Computed values

Task: estimate the MACE-MPA-0 (machine-learned potential) result for the (110) surface of PdAgZn2 in Fm-3m (6.5 Å film).
Answer: surface energy σ 0.91 J m-2

Q: What does HSE03 give for a nanosheet of Pb2GeBr6 in P-31m (N = 4 layers)?
A: The calculated lowest direct band-gap energy E_dir is 2.843 eV and the harmonic average of the effective mass of holes over crystal directions is 1.665 m_0.

Task: estimate the r2SCAN result for a neutral missing Ag atom (site 2 of 3) in HfAg3 in P4/nmm (simulation box of 32 atoms).
Answer: average outward displacement of the defect's nearest neighbors -0.156 Å and greatest distance moved by any host atom 0.195 Å

Q: What does HSE06 give for Cs4Cu2SbBi in Amm2?
A: The calculated maximum gap around the Fermi energy is 1.574 eV and the calculated HOMO-LUMO energy gap ΔEHL is 1.574 eV.